Calculations on Rh solute atom at a CSL interface of Cu(111) and Ru(0001) (solute coverage 1 atom per 0.72 nm², 13:12 coincidence cell, 16.1° rotation, Ru strained -2.7% and -2.7%) with RPBE (remark: not checked against measurements; an idealized interface, with no sites tried inside the Ru) yield a lowest segregation energy, referenced to a substitutional site in bulk Cu (negative values favour segregation) of -0.07 eV. With r2SCAN, we obtain for interfacial P at coincident Cu(001)/TiN(001) (area per solute 0.83 nm², supercell with 13:9 surface cells, rotation angle 33.7°, in-plane strains in TiN of 1.5% and 1.5%) (remark: not checked against measurements; an idealized interface, with no sites tried inside the TiN) a lowest segregation energy, referenced to a substitutional site in bulk Cu (negative values favour segregation) of -1.02 eV. With r²SCAN+rVV10, we obtain for Ru at the coincidence interface of Cu(111) with two sheets of 2H-MoS2 (solute replacing the most compressed Cu atom, one per 1.04 nm², 19:12 surface-cell coincidence, 6.6° rotation, strain on MoS2 -0.2% and -0.2%) (remark: not checked against measurements; an idealized interface, with no sites tried inside the MoS2) a segregation energy from substitutional solution in bulk copper (negative when the solute is bound) of 0.22 eV. With r2SCAN, we obtain for germanium at the coincidence interface of copper (111) with silicon-terminated 3C-SiC(111) (area per solute 0.72 nm², supercell with 13:9 surface cells, rotation angle 13.9°, in-plane strains in SiC of -1.4% and -1.4%) (remark: not checked against measurements; an idealized interface, with no sites tried inside the SiC) a lowest segregation energy, referenced to a substitutional site in bulk Cu (negative values favour segregation) of -0.45 eV. Calculations on Au at the Cu(111)/TaN(0001) coincidence interface with Ta-terminated WC-type TaN (most stable interstitial site that displaces no host atom, one solute atom per 0.66 nm², matched at 4:3 surface cells, rotated by 30°, TaN strained by -0.6% and -0.6%) with r2SCAN (remark: not checked against measurements; an idealized interface, with no sites tried inside the TaN) yield a segregation energy from substitutional solution in bulk copper (negative when the solute is bound) of 1.30 eV. With r2SCAN, we obtain for Ni at the Σ19 (331) symmetric tilt boundary about the [1-10] axis in fcc Cu (solute on the Cu site 3.5 Å away from the interface plane, boundary area of 1.11 nm² per solute atom) (remark: this method missed its lab check) a segregation energy from substitutional solution in bulk copper (negative when the solute is bound) of 0.01 eV. With RPBE, we obtain for Hf at the coincidence interface of Cu(111) with Al-terminated α-Al2O3(0001) (one solute atom per 0.72 nm², matched at 13:4 surface cells, rotated by 13.9°, Al2O3 strained by -4.2% and -4.2%) (remark: not checked against measurements; an idealized interface, with no sites tried inside the Al2O3; the cell's two interfaces act on each other across the thin layer) a lowest segregation energy, referenced to a substitutional site in bulk Cu (negative values favour segregation) of -2.15 eV. Calculations on Nb impurity at the coincidence-matched Cu(111)/Ta(110) (bcc) heterointerface (solute coverage 1 atom per 0.78 nm², 14:10 coincidence cell, 10.2° rotation, Ta strained 3.1% and -2.7%) with PBEsol (remark: not checked against measurements; an idealized interface, with no sites tried inside the Ta) yield a lowest segregation energy, referenced to a substitutional site in bulk Cu (negative values favour segregation) of -0.78 eV. With r²SCAN+rVV10, we obtain for interfacial Co in a coherent heterostructure of Cu(111) and two h-BN layers (solute occupying the most open Cu site, one per 0.66 nm², surface cells matched 1:1, rotated by 0°, BN strained 0.7% and 0.7%) (remark: not checked against measurements; an idealized interface, with no sites tried inside the BN) a segregation energy from substitutional solution in bulk copper (negative when the solute is bound) of 0.18 eV. Calculations on Hf at the Cu(111)/Ta2N(0001) coincidence interface (trigonal Ta2N, Ta-terminated) (area per solute 0.72 nm², supercell with 13:9 surface cells, rotation angle 13.9°, in-plane strains in Ta2N of -1.2% and -1.2%) with RPBE (remark: not checked against measurements; an idealized interface, with no sites tried inside the Ta2N) yield a lowest segregation energy, referenced to a substitutional site in bulk Cu (negative values favour segregation) of -0.37 eV. Calculations on Pt-doped Cu(111)/bilayer graphene coincidence interface (solute at the most open Cu position (substitutional), 0.66 nm² per solute, 12:13 matched surface cells, 16.1° in-plane twist, -1.5% and -1.5% strain on graphene) with r²SCAN+rVV10 (remark: not checked against measurements; an idealized interface, with no sites tried inside the graphene) yield a segregation energy from substitutional solution in bulk copper (negative when the solute is bound) of -0.18 eV. Calculations on S solute atom at a CSL interface of Cu(111) and Mo(110) (solute coverage 1 atom per 1.11 nm², 10:8 coincidence cell, 5.3° rotation, Mo strained 0.3% and -1.7%) with PBEsol (remark: not checked against measurements; an idealized interface, with no sites tried inside the Mo) yield a lowest segregation energy, referenced to a substitutional site in bulk Cu (negative values favour segregation) of -0.70 eV. With r2SCAN, we obtain for palladium at the coincidence-lattice interface between Cu(111) and the Al-terminated (0001) face of wurtzite-structure AlN (solute replacing Cu, d = 3.2 Å from the interface plane, solute density 1/0.72 nm⁻², coincidence cell 13:9, twist 13.9°, ε(AlN) = -2.2%, -2.2%) (remark: not checked against measurements; an idealized interface, with no sites tried inside the AlN) a segregation energy from substitutional solution in bulk copper (negative when the solute is bound) of -0.07 eV.